We ran mBEEF on Rh3PdPt2O6 in #12 (remark: doubtful: it includes the strain energy of another functional's geometry) and found that its energy relative to the composition-weighted average of RhPdO2 and RhPtO2 in their R-3m forms is 2.950 meV per atom.